1. Ni4ZnAl3 in #123: DFT (r2SCAN) ω_p 6.22 eV, root-mean-square Fermi velocity 6.32 ×10⁵ m/s, resistivity–mean free path product (ρλ) 8.30 ×10⁻¹⁶ Ω m², minimum plasma frequency 5.62 eV, maximum plasma energy ħω_p 6.51 eV, ρ_0λ along the best axis 7.50 ×10⁻¹⁶ Ω m²